Computed values

crystal; symmetry; method; result
CoIr3; No. 166; r2SCAN; "interband imaginary permittivity ε″ at 0.5 eV 139; interband imaginary permittivity ε″ at 0.75 eV 115; interband imaginary permittivity ε″ at 1 eV 75; interband imaginary permittivity ε″ at 1.25 eV 55; interband imaginary permittivity ε″ at 1.5 eV 44; interband imaginary permittivity ε″ at 2 eV 30"
EuSeO4; No. 63; r2SCAN; total magnetic moment per atom 1.16 Bohr magnetons per atom